Simulation summary

[r2SCAN+rVV10] trigonal Be3PoTe2 (P3m1): net spin moment = 0.00 Bohr magnetons per atom
[HSE06] zinc blende cadmium(II) sulfide: net spin moment = 0.00 Bohr magnetons per atom
[r2SCAN+U] monoclinic Sr2AgCu2V3O12 (C2/c) (remark: the magnetic order is undecided): net spin moment = 0.05 Bohr magnetons per atom
[HSE06] monoclinic Cu2MgIn2S5 (Cm): net spin moment = 0.00 Bohr magnetons per atom
[r2SCAN+rVV10] PrNdTe2 (R-3m) (remark: 4f moments left out): net spin moment = 0.00 Bohr magnetons per atom
[r2SCAN+U] hexagonal Cu3TiTa3O11 (P6322): net spin moment = 0.00 Bohr magnetons per atom
[r2SCAN+rVV10] CuCrS2 (P3m1): net spin moment = 0.00 Bohr magnetons per atom
[HSE06] monoclinic AgAs2 (C2/m): net spin moment = 0.00 Bohr magnetons per atom
[r2SCAN] orthorhombic ruthenium disulphide (Pbca): net spin moment = 0.00 Bohr magnetons per atom
[r2SCAN] monoclinic NaScTi2O6 (C2/c): net spin moment = 0.00 Bohr magnetons per atom
[r2SCAN] cubic Cs8SnSb4 (Fd-3m): net spin moment = 0.00 Bohr magnetons per atom
[r2SCAN] monoclinic Lu3O4F (C2): net spin moment = 0.00 Bohr magnetons per atom
[r2SCAN] tetragonal Mn5Sc2S8 (I4/mmm) (remark: the magnetic order is undecided): net spin moment = 0.33 Bohr magnetons per atom
[r2SCAN] trigonal KSr2Ca2Pt4Zn2P6 (P-3m1): net spin moment = 0.00 Bohr magnetons per atom
[r2SCAN+rVV10] tetragonal Ga2SnTe4 (P4/n): net spin moment = 0.00 Bohr magnetons per atom
[r2SCAN] orthorhombic NdCrB4 (Cmmm) (remark: 4f moments left out): net spin moment = 0.00 Bohr magnetons per atom